Relaxed structures from a DFT study of these cases:
- B on Si's site with added H near the interface of Si3N4 on Si(001)
- B on Si's site near the interface of Si3N4 on Si(001)

They can include metastable forms and reference structures, such as a clean host or a free molecule. Learned potentials proposed many of the starting structures, and made any amorphous part.

A periodic cell (BH18N72Si162, charge +3), relaxed in r2SCAN:
253
Lattice="11.5491 0 0 0 11.5491 0 0.5542 0.4135 28.1478" pbc="T T T"
N 6.875 3.525 0.04
Si 6.569 8.945 0.032
N 11.431 4.998 0.123
N 6.589 10.638 0.147
H 0.083 5.986 0.235
N 4.047 3.917 0.472
N 4.17 0.21 0.586
Si 9.739 0.425 0.802
Si 9.937 4.53 0.969
Si 9.727 8.451 0.95
Si 2.49 3.438 1.139
Si 5.648 3.791 1.217
Si 2.562 11.517 1.241
Si 2.817 7.721 1.334
Si 5.66 11.407 1.418
Si 5.218 7.83 1.543
Si 9.966 2.343 2.255
Si 2.132 5.66 2.36
Si 9.769 6.374 2.396
Si 5.886 5.803 2.515
Si 9.639 10.156 2.519
Si 6 1.913 2.595
Si 2.163 9.624 2.599
Si 2.274 1.804 2.73
Si 5.718 9.659 2.945
Si 0.188 6.036 3.705
Si 0.211 2.139 3.809
Si 8.035 2.156 3.753
Si 7.873 6.043 3.781
Si 0.099 9.876 3.787
Si 3.972 5.762 3.9
Si 7.814 9.853 3.975
Si 4.154 1.931 4.07
Si 3.837 9.742 4.235
Si 0.179 4.106 5.142
Si 7.928 4.079 5.143
Si 0.163 0.218 5.224
Si 0.163 7.912 5.166
Si 7.896 0.269 5.258
Si 4.049 3.925 5.327
Si 3.964 7.688 5.333
Si 7.854 7.877 5.262
Si 4.009 0.117 5.519
Si 9.826 4.061 6.544
Si 9.807 0.181 6.629
Si 2.066 4.032 6.585
Si 6.024 4.034 6.586
Si 5.933 7.84 6.621
Si 2.022 7.854 6.622
Si 9.804 7.859 6.575
Si 2.011 0.206 6.707
Si 6.013 0.186 6.711
Si 9.808 2.152 7.944
Si 5.976 2.147 8.004
Si 2.039 2.153 8.006
Si 2.061 5.935 7.976
Si 5.966 5.93 7.989
Si 9.805 5.95 7.969
Si 2.075 9.771 7.99
Si 5.975 9.754 7.997
Si 9.808 9.77 7.974
Si 4.006 2.161 9.312
Si 7.906 2.159 9.342
Si 4.006 5.967 9.309
Si 4.02 9.773 9.323
Si 11.685 2.158 9.366
Si 11.712 5.946 9.355
Si 7.882 5.957 9.352
Si 7.885 9.74 9.363
Si 11.716 9.747 9.365
Si 4.021 0.187 10.602
Si 7.886 0.186 10.619
Si 11.725 0.18 10.631
Si 3.994 4.074 10.696
Si 4.014 7.854 10.721
Si 7.867 4.064 10.752
Si 11.722 4.067 10.756
Si 7.866 7.834 10.779
Si 11.74 7.828 10.766
Si 5.944 0.229 11.939
Si 2.106 0.208 11.961
Si 9.803 11.679 11.967
Si 2.112 4.092 12.117
Si 5.894 4.085 12.078
Si 9.804 4.098 12.11
Si 5.902 7.845 12.137
Si 9.811 7.787 12.131
Si 2.123 7.839 12.152
Si 5.845 2.114 13.344
Si 9.782 2.062 13.264
Si 2.095 9.875 13.347
Si 5.943 9.894 13.311
Si 2.165 2.101 13.352
Si 9.781 9.781 13.364
Si 2.151 5.938 13.627
Si 5.872 5.92 13.58
Si 9.818 5.93 13.63
Si 7.834 2.037 14.533
Si 11.744 2.067 14.582
Si 7.848 9.74 14.685
Si 11.732 9.746 14.729
Si 4.027 10.078 14.65
Si 3.997 2.162 14.854
Si 7.807 5.856 14.928
Si 11.788 5.931 15.031
Si 4.027 5.933 15.15
Si 11.298 11.737 15.846
Si 7.796 11.724 15.905
Si 4.135 8.237 15.986
Si 7.871 3.757 16.079
Si 11.749 3.78 16.133
Si 7.775 7.872 16.151
Si 3.853 0.298 16.279
Si 11.856 7.999 16.3
Si 4.018 3.801 16.59
H 9.597 9.79 17.143
Si 9.598 0.719 17.341
Si 9.801 3.176 17.285
Si 9.737 8.304 17.32
Si 2.399 8.789 17.409
Si 5.973 11.714 17.413
Si 5.92 8.543 17.483
Si 1.869 3.208 17.727
Si 6.191 3.222 17.658
B 2.305 11.793 17.786
N 6.068 10.148 18.191
N 2.085 10.412 18.244
N 1.689 1.465 18.427
N 6.294 1.555 18.459
N 2.817 7.499 18.528
H 6.422 6.688 18.826
H 11.628 7.166 18.84
N 5.691 7.391 18.755
N 9.831 3.999 18.867
N 6.679 4.34 18.946
N 1.39 4.444 18.925
H 6.768 10.118 18.943
N 4.052 5.116 19.42
Si 4.208 6.852 19.41
N 11.129 9.873 19.426
Si 9.915 11.119 19.419
Si 1.387 7.349 19.497
Si 9.82 8.688 19.627
Si 8.253 4.065 19.675
Si 11.369 4.22 19.75
Si 1.229 10.172 19.802
Si 0.791 1.32 20.041
N 8.747 10.052 20.133
N 10.666 0.86 20.178
Si 6.439 1.686 20.225
Si 5.398 4.313 20.192
Si 2.507 4.89 20.242
H 10.052 1.637 20.401
N 1.656 8.744 20.512
N 7.857 2.608 20.603
N 0.523 2.879 20.636
N 5.133 2.713 20.703
N 1.766 6.335 20.765
N 1.578 11.524 20.846
H 4.012 10.245 20.881
N 9.309 7.738 20.992
N 8.425 5.032 21.091
H 6.123 8.635 21.069
N 4.169 7.182 21.182
N 10.99 5.036 21.26
N 6.01 0.556 21.503
Si 2.586 7.728 21.511
H 6.538 5.809 21.613
Si 8.351 9.19 21.616
N 5.802 5.117 21.667
Si 9.632 6.127 21.686
N 6.628 9.205 21.747
N 3.107 4.381 21.803
N 4.001 10.394 21.891
Si 11.273 3.45 22.032
Si 8.328 3.569 21.992
Si 4.907 1.793 22.156
Si 4.301 5.712 22.213
Si 2.672 11.472 22.249
Si 5.714 10.566 22.295
N 3.192 1.574 22.356
N 9.807 2.745 22.376
H 11.601 8.772 22.509
Si 2.526 3.106 22.827
H 11.052 11.536 22.81
N 11.317 7.955 23.039
N 2.415 8.075 23.098
N 0.842 3.024 23.212
N 8.977 9.519 23.239
N 9.315 6.394 23.42
N 8.016 3.789 23.703
N 5.46 2.024 23.818
Si 9.833 8.062 23.833
N 2.118 10.833 23.819
N 10.909 11.501 23.819
N 8.239 0.925 23.86
Si 9.125 2.393 23.9
N 4.231 5.943 23.921
Si 1.116 7.415 23.922
N 6.064 10.815 24.008
N 1.372 5.773 24.082
Si 9.244 11.063 24.178
H 4.448 7.909 24.251
Si 2.682 9.234 24.31
Si 6.605 0.871 24.444
N 3.097 3.519 24.372
H 0.601 5.258 24.495
Si 8.403 5.31 24.473
Si 2.838 5.193 24.744
N 4.311 8.812 24.697
Si 12.001 2.731 24.837
Si 0.816 11.525 24.781
N 7.058 6.289 24.889
Si 5.509 5.629 25.018
N 10.292 2.494 25.076
Si 4.482 2.785 25.065
N 1.419 8.416 25.319
Si 5.567 9.76 25.286
N 1.305 1.472 25.54
N 10.113 8.378 25.559
N 5.254 4.126 25.795
N 11.956 4.069 25.911
N 8.833 10.825 25.863
N 9.122 4.873 26.013
N 6.599 0.995 26.196
Si 10.314 3.712 26.245
N 11.911 10.695 26.156
N 3.943 1.718 26.319
N 7 8.83 26.292
Si 11.681 9.014 26.255
Si 6.782 7.063 26.445
Si 8.837 9.21 26.351
N 2.825 5.322 26.489
N 4.78 10.56 26.545
N 5.207 6.506 26.579
Si 2.322 1.702 26.935
Si 5.056 0.623 26.999
H 4.037 10.033 26.984
Si 8.025 11.925 27.026
Si 4.455 5.048 27.068
Si 1.433 4.558 27.159
H 10.24 3.264 27.645
Si 8.59 5.078 27.672
N 7.799 6.576 27.702
Si 12.026 11.043 27.829
N 9.063 1.304 27.921
N 2.071 3.163 27.944
N 11.625 9.219 28.034
N 2.049 11.875 28.01
H 7.746 2.967 28.105
H 8.398 7.304 28.08
H 2.98 8.316 28.055
N 8.856 8.995 28.068

A periodic cell (BH18N72Si162, charge +1), relaxed in r2SCAN:
253
Lattice="11.5491 0 0 0 11.5491 0 0.5542 0.4135 28.1478" pbc="T T T"
N 6.855 3.532 0.037
Si 6.582 8.95 0.041
N 11.404 5.041 0.093
N 6.575 10.638 0.134
H 0.079 6.014 0.264
N 4.033 3.964 0.46
N 4.16 0.226 0.566
Si 9.726 0.455 0.808
Si 9.748 8.464 0.95
Si 9.929 4.545 0.981
Si 2.474 3.482 1.142
Si 5.631 3.804 1.218
Si 2.55 11.531 1.231
Si 2.806 7.723 1.332
Si 5.644 11.411 1.413
Si 5.211 7.831 1.541
Si 9.962 2.36 2.235
Si 2.105 5.664 2.357
Si 9.762 6.377 2.381
Si 5.872 5.804 2.522
Si 9.632 10.188 2.483
Si 5.976 1.914 2.583
Si 2.149 9.64 2.572
Si 2.251 1.813 2.7
Si 5.702 9.67 2.932
Si 8.019 2.144 3.738
Si 0.158 6.03 3.727
Si 0.186 2.129 3.812
Si 7.862 6.031 3.784
Si 0.085 9.863 3.783
Si 3.944 5.757 3.895
Si 7.814 9.825 3.952
Si 4.122 1.912 4.057
Si 3.82 9.718 4.22
Si 7.899 4.054 5.139
Si 0.137 0.199 5.219
Si 7.868 0.243 5.236
Si 0.14 4.08 5.152
Si 0.134 7.903 5.166
Si 4.003 3.904 5.302
Si 3.915 7.682 5.324
Si 7.824 7.866 5.255
Si 3.971 0.101 5.498
Si 9.772 0.146 6.629
Si 2.03 3.996 6.59
Si 5.968 3.996 6.561
Si 9.777 4.016 6.573
Si 1.991 7.816 6.631
Si 5.892 7.809 6.607
Si 9.769 7.828 6.583
Si 1.985 0.169 6.71
Si 5.976 0.152 6.692
Si 2.001 2.114 8.016
Si 5.913 2.115 7.986
Si 9.749 2.092 7.985
Si 2.012 5.9 7.98
Si 5.899 5.89 7.957
Si 9.749 5.922 7.983
Si 2.03 9.731 7.998
Si 5.917 9.721 7.986
Si 9.754 9.735 7.988
Si 3.965 2.103 9.336
Si 3.961 5.916 9.315
Si 7.787 5.894 9.333
Si 3.975 9.728 9.339
Si 7.803 2.094 9.364
Si 11.655 2.096 9.391
Si 11.67 5.888 9.361
Si 7.811 9.694 9.369
Si 11.675 9.698 9.374
Si 3.956 11.675 10.645
Si 3.968 4.028 10.709
Si 3.95 7.801 10.739
Si 7.732 11.668 10.66
Si 11.679 11.659 10.67
Si 7.817 4.018 10.753
Si 11.69 4.017 10.77
Si 7.73 7.766 10.757
Si 11.673 7.772 10.771
Si 9.694 11.67 11.912
Si 9.682 7.681 12.044
Si 2.071 11.669 12.033
Si 2.091 4.031 12.129
Si 5.865 4.022 12.101
Si 9.762 4.032 12.101
Si 5.801 11.643 12.089
Si 2.065 7.763 12.171
Si 5.796 7.79 12.216
Si 9.458 9.702 13.137
Si 9.778 2.017 13.273
Si 2.153 2.048 13.375
Si 5.839 2.057 13.379
Si 1.937 9.759 13.426
Si 5.854 5.851 13.625
Si 9.774 5.883 13.601
Si 5.672 9.758 13.568
Si 2.152 5.871 13.652
Si 11.34 9.718 14.402
Si 7.843 1.984 14.55
Si 11.732 2.006 14.578
Si 7.731 9.699 14.717
Si 3.998 2.099 14.859
Si 7.814 5.8 14.954
Si 11.757 5.901 14.988
Si 4.036 5.83 15.205
Si 3.621 9.787 15.194
Si 11.437 11.581 15.777
Si 7.829 11.692 15.945
Si 11.69 8.101 16.043
Si 7.915 3.699 16.1
Si 11.765 3.757 16.114
Si 7.857 7.83 16.159
Si 3.877 0.362 16.417
Si 4.058 3.755 16.595
Si 4.091 7.844 16.6
Si 1.502 10.121 16.686
Si 9.699 0.624 17.301
Si 9.856 3.125 17.304
H 9.581 9.777 17.253
Si 9.777 8.288 17.365
Si 6.043 11.69 17.456
Si 6.129 8.481 17.581
Si 6.241 3.196 17.676
Si 1.912 3.364 17.724
B 2.362 0.595 17.878
N 3.412 7.485 18.201
N 6.181 10.123 18.227
N 1.899 10.815 18.232
H 0.705 7.621 18.253
N 6.353 1.538 18.494
N 1.776 1.745 18.524
N 9.88 4.014 18.869
N 1.411 4.586 18.892
N 6.057 7.4 18.94
N 6.735 4.317 18.954
H 6.887 10.139 18.974
Si 1.927 7.64 19.052
H 6.903 6.992 19.313
N 4.164 5.135 19.414
Si 4.529 6.836 19.426
Si 10.014 11.13 19.433
N 11.228 9.848 19.581
Si 8.307 4.072 19.675
Si 11.418 4.327 19.737
Si 9.893 8.703 19.681
Si 1.323 10.305 19.794
Si 0.836 1.441 20.066
N 2.241 8.982 20.142
N 8.815 10.082 20.137
N 10.731 0.913 20.168
Si 6.489 1.705 20.248
Si 5.465 4.311 20.204
Si 2.557 5.062 20.151
H 10.088 1.692 20.281
N 1.894 6.613 20.418
N 7.906 2.627 20.623
N 0.543 2.993 20.631
N 5.175 2.731 20.715
H 4.013 10.281 20.92
N 1.615 11.632 20.875
N 9.288 7.762 21.003
H 6.158 8.727 21.03
N 8.465 5.061 21.087
N 4.287 7.222 21.174
N 11.051 5.152 21.253
Si 2.712 7.875 21.343
N 6.066 0.602 21.535
Si 8.374 9.237 21.619
N 5.825 5.115 21.695
H 6.588 5.78 21.69
Si 9.655 6.173 21.697
N 6.654 9.267 21.736
N 3.047 4.543 21.755
N 4.038 10.491 21.919
Si 11.3 3.546 22.025
Si 8.359 3.607 22
Si 4.952 1.838 22.175
Si 4.327 5.77 22.203
N 3.231 1.678 22.341
Si 5.749 10.62 22.313
Si 2.711 11.579 22.257
N 9.849 2.82 22.383
H 11.544 8.875 22.519
Si 2.545 3.213 22.779
H 11.053 11.607 22.801
N 2.379 8.207 22.926
N 11.297 8.002 22.974
N 0.873 3.096 23.189
N 8.99 9.556 23.242
N 9.339 6.417 23.433
N 8.032 3.819 23.704
N 5.484 2.061 23.832
Si 1.139 7.49 23.808
Si 9.84 8.093 23.833
N 2.146 10.926 23.802
N 10.925 11.539 23.81
N 8.267 0.971 23.867
Si 9.159 2.436 23.902
N 4.246 6.022 23.907
N 1.404 5.856 24.029
N 6.102 10.852 24.017
H 4.45 7.942 24.204
Si 2.697 9.309 24.212
Si 9.261 11.101 24.19
N 3.136 3.602 24.323
Si 6.632 0.91 24.463
Si 8.421 5.33 24.489
H 0.629 5.367 24.474
N 4.317 8.863 24.617
Si 2.852 5.267 24.728
Si 12.034 2.801 24.814
Si 0.833 11.588 24.773
N 7.076 6.316 24.886
Si 5.517 5.681 25.014
N 10.334 2.539 25.063
Si 4.488 2.836 25.059
N 1.433 8.49 25.207
Si 5.569 9.786 25.272
N 1.324 1.536 25.521
N 10.137 8.418 25.542
N 5.253 4.18 25.785
N 11.98 4.153 25.862
N 8.841 10.854 25.864
N 9.129 4.879 26.025
N 11.934 10.739 26.135
N 6.602 1.025 26.205
Si 10.353 3.747 26.246
Si 11.714 9.057 26.217
N 3.946 1.768 26.305
N 7.008 8.853 26.278
Si 6.799 7.092 26.447
Si 8.852 9.238 26.351
N 2.828 5.383 26.471
N 4.759 10.596 26.505
N 5.213 6.557 26.563
Si 2.325 1.75 26.935
Si 8.022 0.398 27.046
Si 5.047 0.653 26.99
H 4.031 10.065 26.964
Si 1.432 4.616 27.145
Si 4.454 5.1 27.066
H 10.357 3.261 27.626
Si 8.587 5.076 27.69
N 7.808 6.584 27.697
Si 12.02 11.085 27.816
N 9.054 1.343 27.91
N 2.064 3.216 27.922
H 2.978 8.306 28.048
N 11.634 9.248 27.997
N 2.05 11.912 27.983
H 7.749 2.978 28.132
H 8.409 7.307 28.081
N 8.867 9.002 28.057

A periodic cell (BH18N72Si162, charge -1), relaxed in r2SCAN:
253
Lattice="11.5491 0 0 0 11.5491 0 0.5542 0.4135 28.1478" pbc="T T T"
N 6.859 3.535 0.017
Si 6.558 8.951 0.028
N 11.398 5.029 0.096
N 6.549 10.639 0.108
H 0.105 5.993 0.273
N 4.037 3.935 0.456
N 4.156 0.226 0.565
Si 9.715 0.458 0.779
Si 9.723 8.473 0.945
Si 9.918 4.562 0.98
Si 2.481 3.456 1.141
Si 5.641 3.797 1.206
Si 2.548 11.514 1.228
Si 2.832 7.712 1.334
Si 5.646 11.413 1.402
Si 5.227 7.827 1.545
Si 9.977 2.362 2.209
Si 2.144 5.654 2.359
Si 9.784 6.392 2.378
Si 5.9 5.801 2.513
Si 9.652 10.196 2.475
Si 6.003 1.912 2.569
Si 2.185 9.627 2.579
Si 2.282 1.798 2.702
Si 5.736 9.673 2.924
Si 8.052 2.144 3.719
Si 0.201 6.043 3.71
Si 0.216 2.133 3.784
Si 7.893 6.036 3.78
Si 0.121 9.863 3.77
Si 3.991 5.757 3.906
Si 7.848 9.828 3.951
Si 4.165 1.917 4.058
Si 3.867 9.714 4.228
Si 0.214 4.088 5.115
Si 7.964 4.055 5.119
Si 0.194 0.206 5.193
Si 7.923 0.25 5.224
Si 0.196 7.908 5.158
Si 4.086 3.91 5.321
Si 3.986 7.683 5.345
Si 7.879 7.869 5.257
Si 4.036 0.105 5.496
Si 9.864 4.026 6.522
Si 9.842 0.155 6.601
Si 2.096 4.006 6.577
Si 6.071 4.002 6.581
Si 2.052 7.822 6.637
Si 5.971 7.81 6.641
Si 9.84 7.834 6.571
Si 2.044 0.18 6.692
Si 6.047 0.162 6.687
Si 9.859 2.118 7.926
Si 9.86 5.91 7.945
Si 2.079 2.124 8.001
Si 6.029 2.111 7.999
Si 2.096 5.9 7.984
Si 6.04 5.888 8.002
Si 6.018 9.746 7.999
Si 2.104 9.751 7.99
Si 9.848 9.75 7.964
Si 4.055 2.113 9.308
Si 7.968 2.106 9.336
Si 4.064 5.891 9.303
Si 4.058 9.757 9.322
Si 11.73 2.11 9.37
Si 0.197 5.887 9.36
Si 7.976 5.904 9.37
Si 0.206 9.728 9.372
Si 7.938 9.734 9.366
Si 4.059 0.161 10.632
Si 7.979 0.165 10.664
Si 4.028 4.004 10.72
Si 0.227 7.787 10.747
Si 4.101 7.801 10.671
Si 0.218 11.697 10.671
Si 7.954 3.992 10.763
Si 11.747 4.011 10.773
Si 7.976 7.817 10.76
Si 6.012 0.191 11.939
Si 2.149 11.716 12.014
Si 2.125 3.967 12.145
Si 5.964 4.018 12.059
Si 2.201 7.743 12.057
Si 6.008 7.782 12.075
Si 9.887 11.676 12.069
Si 9.863 3.974 12.174
Si 9.89 7.847 12.172
Si 6.155 9.81 13.247
Si 2.231 9.734 13.261
Si 5.915 2.074 13.357
Si 2.091 2.022 13.495
Si 9.941 1.996 13.481
Si 5.918 5.87 13.535
Si 9.792 5.912 13.538
Si 10.026 9.816 13.52
Si 2.179 5.871 13.561
Si 4.213 9.903 14.477
Si 7.884 1.995 14.581
Si 8 9.762 14.717
Si 4.031 2.093 14.819
Si 0.513 9.791 14.841
Si 7.825 5.847 14.913
Si 11.743 5.932 14.85
Si 11.796 1.887 15
Si 4.06 5.835 15.077
Si 4.188 8.114 15.907
Si 11.596 3.938 16.028
Si 3.937 11.646 16.03
Si 7.933 11.723 16.011
Si 7.809 3.757 16.088
Si 7.822 7.87 16.148
Si 0.324 7.853 16.168
Si 3.925 3.743 16.576
Si 1.604 11.106 16.64
B 0.358 1.013 17.046
H 9.762 9.797 17.059
Si 9.73 3.237 17.303
Si 9.81 8.308 17.279
Si 2.369 8.439 17.278
Si 9.809 0.788 17.356
Si 5.984 11.649 17.383
Si 5.926 8.481 17.453
Si 6.106 3.205 17.641
Si 1.589 3.464 17.676
N 1.958 10.001 17.991
N 0.88 1.904 18.231
N 6.045 10.083 18.187
N 6.219 1.525 18.448
N 2.799 7.34 18.529
H 6.385 6.58 18.75
N 5.686 7.318 18.726
N 9.754 4.09 18.885
N 6.602 4.324 18.948
H 11.6 7.268 18.895
H 6.79 10.054 18.895
N 1.273 4.644 18.966
Si 4.202 6.801 19.396
Si 9.871 11.198 19.447
N 3.988 5.084 19.458
Si 1.379 7.367 19.521
N 11.097 9.941 19.472
Si 9.816 8.74 19.595
Si 1.251 10.172 19.596
Si 8.182 4.093 19.674
Si 11.283 4.299 19.765
Si 0.598 1.427 19.942
N 8.697 10.068 20.101
Si 6.387 1.684 20.202
Si 5.331 4.286 20.197
Si 2.424 4.952 20.274
N 10.573 0.845 20.41
N 1.722 8.818 20.452
H 9.938 1.612 20.619
N 7.788 2.635 20.618
N 1.634 11.626 20.552
N 5.069 2.692 20.693
N 0.459 2.963 20.65
N 1.731 6.409 20.844
H 4.005 10.253 20.807
N 9.272 7.771 20.968
N 8.349 5.069 21.098
H 6.083 8.633 21.064
N 4.171 7.186 21.168
N 10.924 5.103 21.288
N 5.975 0.564 21.502
Si 2.606 7.804 21.483
H 6.492 5.763 21.614
Si 8.315 9.213 21.576
N 5.746 5.081 21.682
Si 9.563 6.169 21.674
N 6.586 9.215 21.733
N 3.042 4.406 21.816
N 3.951 10.414 21.815
Si 11.223 3.517 22.043
Si 8.26 3.607 21.997
Si 4.854 1.791 22.144
Si 2.598 11.505 22.088
Si 4.255 5.72 22.205
N 3.134 1.587 22.336
Si 5.665 10.576 22.267
N 9.755 2.813 22.386
H 11.564 8.782 22.442
Si 2.474 3.119 22.818
H 10.969 11.634 22.77
N 11.29 7.993 23.018
N 2.4 8.114 23.073
N 0.793 3.055 23.214
N 8.939 9.551 23.212
N 9.267 6.437 23.413
N 7.961 3.821 23.718
N 2.045 10.867 23.705
N 8.199 0.959 23.845
N 5.411 2.038 23.802
Si 9.802 8.102 23.804
N 10.859 11.555 23.784
Si 9.081 2.431 23.902
N 4.192 5.969 23.914
Si 1.098 7.452 23.884
N 6.024 10.834 23.982
N 1.339 5.812 24.088
H 4.391 7.939 24.235
Si 9.204 11.092 24.153
Si 2.642 9.294 24.258
Si 6.564 0.89 24.424
N 3.062 3.538 24.36
H 0.568 5.309 24.516
Si 8.373 5.343 24.472
Si 2.803 5.214 24.736
N 4.271 8.854 24.663
Si 0.779 11.559 24.724
Si 11.965 2.753 24.835
N 7.021 6.311 24.881
Si 5.473 5.652 25.007
N 10.256 2.524 25.072
Si 4.445 2.806 25.053
N 1.395 8.462 25.279
Si 5.534 9.782 25.266
N 1.283 1.494 25.517
N 10.089 8.41 25.53
N 5.222 4.147 25.777
N 8.797 10.844 25.837
N 11.934 4.09 25.903
N 9.107 4.909 26.005
N 11.889 10.729 26.108
N 6.566 1.012 26.174
Si 10.29 3.74 26.243
Si 11.658 9.051 26.222
N 3.915 1.739 26.305
N 6.972 8.846 26.272
Si 8.812 9.232 26.334
Si 6.752 7.082 26.437
N 2.8 5.338 26.482
N 4.737 10.587 26.512
N 5.175 6.528 26.565
Si 2.296 1.718 26.926
Si 5.028 0.641 26.989
H 4.009 10.052 26.967
Si 7.993 11.942 27.014
Si 4.43 5.066 27.062
Si 1.408 4.575 27.158
H 10.233 3.271 27.626
Si 8.577 5.096 27.676
N 7.774 6.591 27.685
Si 11.994 11.082 27.791
N 9.026 1.326 27.892
N 2.05 3.18 27.935
N 8.842 9.005 28.046
N 11.601 9.258 27.992
N 2.035 11.881 27.983
H 7.756 2.982 28.109
H 8.372 7.321 28.061
H 2.994 8.303 28.053
